Calculated properties

| formula | space group | case | functional | result |
|---|---|---|---|---|
| Nb2Co3Cu | Ama2 | (110) surface, 8.5 Å film | HSE12s | electron work function 3.84 eV |
| MoS2SeTeV | No. 6 | - | rev-vdW-DF2 | formation energy per atom -0.75 eV per atom |